First-principles data

compound & space group & functional & theoretical band gap [eV] \\
\hline
In3GeO6 & Cmc21 & DFT-HSE06 & 0.0 \\